Crystal & Space group & Method & Compression modulus [GPa] \\
\hline
ScZrSn intermetallic & P4/nmm & r²SCAN & 84 \\
CrTiN2 & R-3m & r²SCAN & 280 \\